Computed values

Formula  Space group  Case  Method  Formation energy [eV/atom]
CoGa2VTe6  No. 166  -  r2SCAN+rVV10  -0.33
Al5BiP4  No. 8  -  r2SCAN+rVV10  -0.54
KLiV4O8  No. 12  -  r2SCAN+U  -2.42
SrZr2O5  No. 65  -  r²SCAN  -3.58
Cr2SiOSe4  No. 160  -  r2SCAN+rVV10  -1.14
BiMg2Se3F  No. 2  -  r2SCAN+rVV10  -1.55
LaVO4  I41/a  -  r²SCAN  -3.27
Cr2VO5  C2/c  -  r2SCAN+U  -2.38
InTa3N6  Cmcm  -  r²SCAN  -0.82
FeInTh2AsO5  P21/m  -  r²SCAN  -2.79
LaYMo2N6  C2/c  -  r²SCAN  -1.15
GeNbO  No. 139  -  r²SCAN  -1.16
Zr3PtB3  No. 8  spin polarisation off  r²SCAN  -0.96
Sr4NiO5  No. 47  -  r2SCAN+U  -2.63
LaTh3Cr8Si8  No. 123  -  r²SCAN  -0.57
Nd4Ru2O9  No. 81  -  r²SCAN  -2.73